Simulation summary

Formula & Space group & System & Theory & Remark & Result \\
\hline
2H-AgNiO₂ & P6₃/mmc, No. 194 & (101̄0) surface plane, outermost layer AgO₂, subsurface 2 Ni & r2SCAN & - & mean of the two principal surface stresses (tension positive) 3.4 N/m \\
Co₂GeO₄ & R3̄m, No. 166 & (011̄2) surface plane, outermost layer Ge, subsurface Co₂O₄ and, on the other side, outermost layer Co₂O₄, subsurface Ge & r2SCAN+U & - & average surface energy 1.48 J/m^2; offset of the empty surface band minimum below the bulk CBM 1.73 eV; mean tensile surface stress averaged over in-plane directions 2.3 N/m \\
Na₂PtH₆ & Fm3̄m, No. 225 & self-trapped electron & r2SCAN & no self-trapped carrier was found & polaron stabilization energy 0.00 eV \\
Cu5Si2S7 & Cc & neutral Cu vacancy, site 4a at 0.21 0.34 0.07, Cu-rich & r2SCAN & - & formation enthalpy 0.87 eV \\
RbMgAsI₆ & P312, No. 149 & substitutional Li impurity at the Mg site, chemical potential limit: equilibrium with host decomposition phases & r2SCAN+rVV10 with HSE06 band edges & further charges may be stable & energy of formation for net charge 0 with the electron chemical potential at the VBM 0.46 eV; energy of formation for net charge -1 with the electron chemical potential at the VBM 1.66 eV \\
SrS₃ & Aea2, No. 41 & H in an interstitial position & r2SCAN+rVV10 with HSE06 band edges & - & FWHM at 300 K of the luminescence from electron capture by a centre of charge 0 0.41 eV \\
RbBSe₃ & P2₁/c, No. 14 & substitutional I impurity at the Se site, reduced coordinates (0.04, 0.69, 0.86), position 4e & r2SCAN+rVV10 with HSE06 band edges & - & (0/1-) level relative to the valence band maximum 1.37 eV; (0/1-) level's depth below the conduction band minimum 1.13 eV \\
K₄SnO₄ & P1̄, No. 2 & interstitial K & HSE06 & - & (1+/0) level relative to the valence band maximum 3.89 eV; (1+/0) level's depth below the conduction band minimum 0.12 eV \\
corundum (Al₂O₃) & - & substitutional Ca impurity at the Al site neighboring a substitutional Mg impurity at the Al site & r2SCAN & the host may rearrange around Ca_Al–Mg_Al(+1) & (1+/0) level relative to the valence band maximum 0.04 eV \\
tetragonal YPO₄ & - & substitutional Hf impurity at the Y site, in the growth environment that most promotes this defect & r2SCAN with HSE06 band edges & - & energy of formation for net charge +1 with the electron chemical potential at the VBM -3.56 eV; energy of formation for net charge 0 with the electron chemical potential at the VBM 2.39 eV; energy of formation for net charge -1 with the electron chemical potential at the VBM 9.81 eV \\
α-AgF₂ & - & (100) surface plane, outermost layer half a layer of F, subsurface half a layer of Ag, F, half a layer of F and Ag, from the bulk band edges & HSE06 & - & E_vac − E_CBM 5.95 eV \\
ScRe2O6 & P21/c & (001) surface, ending in O over O and Re & r2SCAN & - & shift of the outer O atoms toward the vacuum, relative to the slab midplane 0.14 Å \\
ordered Mg₀.₅Zn₀.₅Te₀.₅Se₀.₅ & R3m, No. 160 & substitutional F impurity at the Se site, in the growth environment that most promotes this defect & r2SCAN+rVV10 with HSE06 band edges & further charges may be stable & midgap formation energy 1.90 eV \\
Y₅PdAl₄ & P4/mmm, No. 123 & (001) surface plane, outermost layer half a layer of Pd, subsurface Y & r2SCAN & - & mean of the two principal surface stresses (tension positive) -0.6 N/m \\
TiV₂S₆ & C2/m, No. 12 & - & r2SCAN+rVV10 & - & exfoliation energy per unit area 20.4 meV Å⁻²; exfoliation energy E_exf 64 meV atom⁻¹; exfoliation energy relative to a lower-energy bulk stacking 22.7 meV Å⁻²; monolayer density of states at the Fermi level 0.21 per eV per atom; band overlap energy of an isolated layer 0.26 eV \\
CsSbF4 & Pbam & (110) surface, ending in Cs over F & r2SCAN & - & filled surface-state level above Ev 0.13 eV; mean of the two principal surface stresses (tension positive) -0.1 N/m \\
Sr₅(PO₄)₃Cl & P6₃/m, No. 176 & (101̄0) surface plane, outermost layer half a layer of Sr, subsurface 2 O, from the bulk band edges & HSE06 & - & VBM depth below vacuum 6.02 eV \\
c-In₂O₃ & - & substitutional Mg impurity at the In site neighboring F in an interstitial position & PBE0 & Mg_In–F_i(0) can rearrange into a lower defect; Mg_In–F_i can rearrange into a lower defect & (0/1-) level relative to the valence band maximum 1.07 eV \\
Mg₂VI₆ & P3̄1m, No. 162 & - & r2SCAN+U+rVV10 & - & electron affinity (EA) of a single layer 2.88 eV; vertical distance between the top and bottom atoms of a layer 3.31 Å; strain ε of the layer when freed from the bulk 0.0 %; layer-to-layer distance in the crystal 6.84 Å; shortest interatomic distance between layers 4.25 Å \\
Ruddlesden–Popper Sr₃Ru₂O₇ & Ccce, No. 68 & (010) surface plane, outermost layer O, subsurface Sr & r2SCAN & - & mean of the two principal surface stresses (tension positive) 1.6 N/m \\
Al₃BC₃ & P6₃cm, No. 185 & Al monovacancy, on the 6c site with fractional coordinates (0.35, 0, 0.89) & HSE06 & further charges may be stable & (3+/2+) level relative to the valence band maximum 0.73 eV; (3+/2+) level's depth below the conduction band minimum 1.84 eV; (2+/1-) level relative to the valence band maximum 0.81 eV; (2+/1-) level's depth below the conduction band minimum 1.76 eV; (1-/2-) level relative to the valence band maximum 0.98 eV; (1-/2-) level's depth below the conduction band minimum 1.60 eV \\
tau7-Fe₂Al₃Si₃ & - & (011) surface plane, outermost layer Si, subsurface Si and Fe₃Al₄Si & r2SCAN & - & surface energy σ 1.70 J/m^2 \\
Ba₂Rh₃IrGe₄ & P4̄m2, No. 115 & (001) surface plane, outermost layer half a layer of Ba, subsurface Ge and 2 Rh & r2SCAN & - & work function φ 1.44 eV \\
calcite-type ScBO₃ & - & - & r2SCAN & - & E_f -3.27 eV per atom \\